DFT results

DD-PBE0 on HSE06 geometries gives As on Si's site next to interstitial F in alpha-quartz SiO2 (P3221) (charge -1, spin 1/2, about C1 symmetry, nucleus: O with 1 Si at 1.60 Å and 1 As at 1.84 Å, 1.84 Å from the atom with the most spin) (remark: this charge is never the stable one) an isotropic ¹⁷O hyperfine coupling a of -115 MHz, an axial ¹⁷O hyperfine coupling b (A∥ = a + 2b) of -21.9 MHz, a quadrupole coupling eQVzz/h of ¹⁷O of -5.91 MHz and a net spin on the atom (in its Voronoi cell) of 0.131 electrons.
harmonic transition-state theory on r2SCAN+rVV10//rev-vdW-DF2 gives the reaction NH3* + F* → NH2* + HF* on the Mo(111) surface (remark: the same calculation in rev-vdW-DF2 missed its lab check on barriers; a lower minimum lies just before the saddle) a log10 of the forward rate constant in s⁻¹ (200 °C, per site at unit coverages) of 3.3, a log10 of the forward rate constant in s⁻¹ (300 °C, per site at unit coverages) of 4.8 and a log10 of the forward rate constant in s⁻¹ (400 °C, per site at unit coverages) of 5.8.